DFT results

YAgSe₂(001) slab [P2₁2₁2₁, #19], slab thickness = 20.4 Å by r2SCAN -> ionization potential 6.05 eV
La3NOS2 [C2/m], (100) surface, 7.8 Å film by HISS+SOC -> ionization potential 4.61 eV
ordered Zr₀.₅Ti₀.₅O₂(100) slab [P-42₁m, #113], slab thickness = 9.4 Å by HSE06 -> ionization potential 8.56 eV
ordered In₀.₈₇₅Ga₀.₁₂₅Se, neutral V_Se (site 1 of 4) in a sheet, 32-atom supercell by r2SCAN (remark: doubtful) -> ionization potential 5.53 eV
Mg₂GeO₄(001) slab [Fddd, #70], slab thickness = 5.4 Å by HISS -> ionization potential 8.28 eV
Cd₃HgSeTe₃(010) slab [Cm, #8], slab thickness = 6.8 Å by r2SCAN -> ionization potential 5.50 eV
FeSeS(010) slab [P2₁/c, #14], slab thickness = 11.0 Å by HSE06 (remark: doubtful: the k-points may have missed a band edge, or a crossing of bands) -> ionization potential 5.63 eV
ZnSiO3 [R3m], (11-20) surface, 11.0 Å film by sX-LDA -> ionization potential 8.42 eV
InSb₂Se(010) slab [P-1, #2], slab thickness = 20.9 Å by LDA -> ionization potential 4.97 eV
Cs₂MgCl₄(100) slab [I4/mmm, #139], slab thickness = 10.1 Å by rev-vdW-DF2 -> ionization potential 5.75 eV
SrCaMgP₂, (110) slab, film thickness ~8 Å, plane indexed on the ordered lattice, Hg replacing the outermost Ca atoms by r2SCAN -> ionization potential 3.93 eV
In2AsBi [I-42d], (110) surface, 9.2 Å film by PBEsol -> ionization potential 4.53 eV
Sc3Ga2N5, (001) film, about 8 Å thick ({110} on the underlying cubic axes) by HSE06 -> ionization potential 3.26 eV
Rb₂Se₅(010) slab [C2/m, #12], slab thickness = 8.5 Å by HSE06 -> ionization potential 4.57 eV
Ca2Nb2O7 [C2/m], (110) surface, 10.9 Å film by vdW-DF3-opt1 -> ionization potential 6.79 eV
Mg₂Cd₂HgS₅(010) slab [Cm, #8], slab thickness = 4.1 Å by PBEsol -> ionization potential 6.17 eV
Pb₄SnS₄Te(11-20) slab [R3m, #160], slab thickness = 6.3 Å by rSCAN -> ionization potential 4.70 eV
Ba₂CN₂I₂(010) slab [C2/m, #12], slab thickness = 9.5 Å by HSE06 -> ionization potential 5.55 eV
ordered In₀.₆Ga₀.₄P(010) slab [Imm2, #44], slab thickness = 10.1 Å by r2SCAN -> ionization potential 5.22 eV
ScAgTe₂O₈(010) slab [Cmmm, #65], slab thickness = 3.6 Å by r2SCAN -> ionization potential 5.61 eV
LiAlTe2 [I-42d], (110) surface, 20.2 Å film by PBEsol -> ionization potential 5.70 eV
NbReS₄ [P-1, #2], isolated sheet, 1-layer by MVS -> ionization potential 6.34 eV
RbO4I [I41/a], (001) surface, 9.7 Å film by SCAN -> ionization potential 8.10 eV
Hf₂Pt₂S₃Se₅, neutral V_Se (site 3 of 3) in a sheet, 36-atom supercell by WC (remark: doubtful) -> ionization potential 5.50 eV
CaAl₂Se₄, (100) slab, film thickness ~7 Å, plane indexed on the ordered lattice, Te replacing the outermost Se atoms by LDA -> ionization potential 5.87 eV
MgZn₂Se₃(100) slab [I-4m2, #119], slab thickness = 4.0 Å by PBEsol+D3 -> ionization potential 6.15 eV
HgZnSeTe(11-20) slab [P3m1, #156], slab thickness = 6.4 Å by PBEsol -> ionization potential 5.44 eV
Ca2MgS3 [P-3m1], (10-10) surface, 10.1 Å film by PBEsol -> ionization potential 5.12 eV
HfZrPtSe6 [Cm], sheet, 2 layers by LDA -> ionization potential 5.57 eV
alpha-CsReO₄(001) slab [I4₁/amd, #141], slab thickness = 7.3 Å by TPSS -> ionization potential 7.27 eV
In₇GaSe₅S₃, isolated sheet by EV93 (remark: doubtful) -> ionization potential 5.67 eV
Pb2SnS3, (100) film, about 8 Å thick ({110} on the underlying cubic axes), with Cd for the outermost Pb by vdW-DF3-opt1 -> ionization potential 5.23 eV